Calculated properties

Ge hopping along C(for Si²⁺)-O-Si²⁺ at a Si(001)/SiO2 interface, model A (across 7: Si-O-Si 138°) at -6.0% strain was studied in hybrid DFT (HSE06), where its formation energy relative to the atom in crystalline Si equals 1.48 eV and its energy change in the hop equals 1.55 eV.